Simulation summary

PBE run on PtNiGeSi (space group Pmn21), (100) surface, 7.1 Å thick film finished: mean distance to the nearest neighbour = 2.354 Å, distance between the film's outermost nuclei = 5.481 Å, shortest distance between two atoms = 2.272 Å
PBE run on sodium copper oxide (Na2CuO2) (space group Immm), (010) surface, 4.5 Å thick film finished: mean distance to the nearest neighbour = 2.073 Å, distance between the film's outermost nuclei = 2.478 Å, shortest distance between two atoms = 1.965 Å
PBEsol run on Hf2Zr2Se5S3, sheet finished: mean distance to the nearest neighbour = 2.579 Å, height between the outermost atoms = 3.202 Å, lattice constant a = 7.367 Å, lattice constant b = 12.75 Å, mean distance from Se to its 3 nearest neighbours = 2.664 Å, mean distance from S to its 3 nearest neighbours = 2.540 Å
PBE run on InGaZnO4 (IGZO) (space group R3m), (11-20) surface, 8.4 Å thick film finished: mean distance to the nearest neighbour = 1.967 Å, distance between the film's outermost nuclei = 6.915 Å, shortest distance between two atoms = 1.868 Å
PBEsol run on WC-type niobium nitride, (11-20) surface, 8.8 Å thick film finished: mean distance to the nearest neighbour = 2.141 Å, distance between the film's outermost nuclei = 7.148 Å, shortest distance between two atoms = 2.045 Å
PBE run on Pb6SSe5 (space group C2/m), (010) surface, 6.6 Å thick film finished: mean distance to the nearest neighbour = 2.991 Å, distance between the film's outermost nuclei = 4.233 Å, shortest distance between two atoms = 2.922 Å
PBEsol run on tetragonal zircon bismuth vanadate (space group I41/amd), (110) surface, 7.7 Å thick film finished: mean distance to the nearest neighbour = 1.817 Å, distance between the film's outermost nuclei = 7.024 Å, shortest distance between two atoms = 1.674 Å
r²SCAN+D3(BJ) run on Sb3GaSe4Te2 (space group Cm), ultrathin sheet, N = 2 layers finished: mean distance to the nearest neighbour = 2.733 Å, height between the outermost atoms = 16.50 Å, mean spacing of the layers = 9.737 Å
PBE run on Ag-In compound Ag2In3 (space group P-3m1), (10-10) surface, 8.3 Å thick film finished: mean distance to the nearest neighbour = 2.862 Å, distance between the film's outermost nuclei = 6.697 Å, shortest distance between two atoms = 2.841 Å
PBEsol run on magnesium zinc oxide (Mg3ZnO4) (space group C2/m), (010) surface, 7.5 Å thick film finished: mean distance to the nearest neighbour = 2.029 Å, distance between the film's outermost nuclei = 5.947 Å, shortest distance between two atoms = 1.978 Å
PBE run on YF3 (yttrium fluoride) (space group Pnma), (010) surface, 10.4 Å thick film finished: mean distance to the nearest neighbour = 2.226 Å, distance between the film's outermost nuclei = 9.413 Å, shortest distance between two atoms = 2.180 Å
PBE run on In2Te2S (space group Cm), (010) surface, 6.4 Å thick film finished: mean distance to the nearest neighbour = 2.588 Å, distance between the film's outermost nuclei = 7.327 Å, shortest distance between two atoms = 2.393 Å